Calculated properties

Calculations on the (001) surface of Nb2Cu [P4/nmm] (9.0 Å film) with N12 (remark: doubtful: it includes the strain energy of another functional's geometry) yield a surface energy of 3.04 J/m².
With r2SCAN meta-GGA, we obtain for a (11$\bar{2}$0)-oriented surface of CsInVCl$_{6}$ (cesium indium vanadium chloride) [P312] (13.0 Å thick film) (remark: not the ground state) a surface energy of 0.27 J/m².
With BEEF-vdW, we obtain for the (100) surface of Ni2ZrGe2 [I4/mmm] (3.8 Å film) (remark: doubtful: it includes the strain energy of another functional's geometry) a surface energy of 1.62 J/m².
With GGA-PBEsol, we obtain for a (311)-oriented surface of Mg-Ga compound Mg$_{3}$Ga [Pm$\bar{3}$m] (11.7 Å thick film) a surface energy of 0.79 J/m².
With DFT-LDA, we obtain for a (110)-oriented surface of Ag-Zn-Ga compound AgZn$_{2}$Ga [P4/mmm] (7.2 Å thick film) (remark: doubtful: it includes the strain energy of another functional's geometry) a surface energy of 0.72 J/m².
With GGA-PBEsol, we obtain for a (110)-oriented surface of La-Ag-In compound La$_{4}$AgIn [P4/mmm] (8.3 Å thick film) a surface energy of 0.83 J/m².
With MACE-MPA-0 (machine-learned potential), we obtain for a (110)-oriented surface of barium bismuth oxyborate (BaBiBO$_{4}$) [C2/m] (9.5 Å thick film) a surface energy of 0.57 J/m².
With GGA-PBEsol, we obtain for a (100)-oriented surface of Rh-Pt compound Rh$_{3}$Pt [I4/mmm] (9.5 Å thick film) a surface energy of 2.72 J/m².
Calculations on the (110) surface of W2MoGe2Si4 [I4mm] (4.6 Å film) with HSE06 hybrid DFT (remark: doubtful: it includes the strain energy of another functional's geometry) yield a surface energy of 2.31 J/m².
Calculations on the (110) surface of NiAu4Zn3 [P4/mmm] (4.4 Å film) with PET-OMat-S (machine-learned potential) yield a surface energy of 0.73 J/m².
With HSE06 hybrid DFT, we obtain for the (100) surface of Tc2P3 [C2/m] (20.4 Å film) (remark: doubtful: it includes the strain energy of another functional's geometry) a surface energy of 1.51 J/m².
With AM05, we obtain for a (010)-oriented surface of Na$_{2}$Cu$_{2}$ZrS$_{4}$ (sodium copper zirconium sulfide) [C2/m] (5.5 Å thick film) (remark: doubtful: it includes the strain energy of another functional's geometry) a surface energy of 0.77 J/m².
Calculations on a (11$\bar{2}$0)-oriented surface of Ir-Rh-Ni-Al compound IrRh$_{2}$Ni$_{2}$Al$_{5}$ [R3m] (6.2 Å thick film) with N12 (remark: doubtful: it includes the strain energy of another functional's geometry) yield a surface energy of 2.00 J/m².
With PET-OMat-S (machine-learned potential), we obtain for L12 CrPt$_{3}$(311) surface [Pm$\bar{3}$m] (3.5 Å thick film) a surface energy of 2.07 J/m².
Calculations on a (10$\bar{1}$0)-oriented surface of Ca$_{3}$Bi$_{2}$Sb (calcium bismuth antimonide) [P6$_{3}$/mcm] (7.2 Å thick film) with r2SCAN+SOC (remark: doubtful: it includes the strain energy of another functional's geometry) yield a surface energy of 0.62 J/m².
With r2SCAN meta-GGA, we obtain for a (101)-oriented surface of BaCo$_{6}$As$_{4}$ (barium cobalt arsenide) [I4/mmm] (7.4 Å thick film) (remark: doubtful) a surface energy of 1.19 J/m².
Calculations on a (100)-oriented surface of YbMgGe (ytterbium magnesium germanide) [Pnma] (7.2 Å thick film) with SevenNet-l3i5 (machine-learned potential) yield a surface energy of 0.69 J/m².
Calculations on L12 VCo$_{3}$(111) surface (10.0 Å thick film) with PET-OMat-S (machine-learned potential) yield a surface energy of 2.51 J/m².
With PET-OMat-S (machine-learned potential), we obtain for a (110)-oriented surface of Sr$_{3}$In$_{4}$Ge$_{2}$ (strontium indium germanide) [C2/m] (8.6 Å thick film) a surface energy of 0.51 J/m².
With r2SCAN+rVV10, we obtain for a (110)-oriented surface of Co-Ag-Al compound CoAg$_{2}$Al$_{2}$ [I4mm] (14.6 Å thick film) (remark: doubtful: it includes the strain energy of another functional's geometry) a surface energy of 1.47 J/m².
Calculations on the (11-20) surface of RbNaHg2Br6 [R-3] (10.7 Å film) with PBEsol+D3(BJ) (remark: doubtful: it includes the strain energy of another functional's geometry) yield a surface energy of 0.30 J/m².
Calculations on Sb$_{4}$SeTe$_{5}$(100) surface [Imm2] (8.7 Å thick film) with HSE06 hybrid DFT (remark: doubtful: it includes the strain energy of another functional's geometry) yield a surface energy of 0.03 J/m².
With r2SCAN meta-GGA, we obtain for the (101) surface of Ta5W4Zn [P4/mmm] (6.3 Å film) a surface energy of 3.54 J/m².
Calculations on a (110)-oriented surface of Sc-Zn-Al compound Sc$_{5}$Zn$_{4}$Al [P4/mmm] (9.3 Å thick film) with HSE06 hybrid DFT (remark: doubtful: it includes the strain energy of another functional's geometry) yield a surface energy of 1.49 J/m².
Calculations on a (10$\bar{1}$0)-oriented surface of Sc$_{3}$Pd$_{2}$Al$_{3}$Si (scandium palladium aluminum silicide) [P$\bar{6}$2m] (6.1 Å thick film) with BLYP (remark: doubtful: it includes the strain energy of another functional's geometry) yield a surface energy of 1.08 J/m².
With PET-OMAD-S (machine-learned potential), we obtain for the (100) surface of AuAg8 [I4/mmm] (8.6 Å film) a surface energy of 1.22 J/m².
With HSE06 hybrid DFT, we obtain for a (010)-oriented surface of Ta-Nb-W compound TaNbW$_{6}$ [Imm2] (4.5 Å thick film) (remark: doubtful: it includes the strain energy of another functional's geometry) a surface energy of 3.42 J/m².
Calculations on a (010)-oriented surface of Cu$_{2}$I$_{3}$ (copper iodide) [Cc] (18.4 Å thick film) with BEEF-vdW (remark: doubtful: it includes the strain energy of another functional's geometry) yield a surface energy of 0.16 J/m².
Calculations on the (0001) surface of V2WMo2 [R-3m] (13.3 Å film) with HSE06 hybrid DFT (remark: doubtful: it includes the strain energy of another functional's geometry) yield a surface energy of 3.31 J/m².
With r2SCAN meta-GGA, we obtain for a (110)-oriented surface of Hf-Pd-Cu compound Hf$_{2}$PdCu [P4/mmm] (4.6 Å thick film) a surface energy of 1.81 J/m².
With WC, we obtain for a (110)-oriented surface of Y-In-Bi compound YInBi$_{2}$ [P4/mmm] (11.8 Å thick film) (remark: doubtful: it includes the strain energy of another functional's geometry) a surface energy of 0.52 J/m².
With GGA-PBEsol, we obtain for a (0001)-oriented surface of Mg-Cu-Zn compound Mg$_{4}$Cu$_{2}$Zn [R$\bar{3}$m] (21.1 Å thick film) a surface energy of 0.91 J/m².